r2SCAN predicts that monoclinic ordered HgS0.75Te0.25 (Cm, monoclinic) has an average Hg-site bond length (4 nearest neighbors) of 2.646 Å.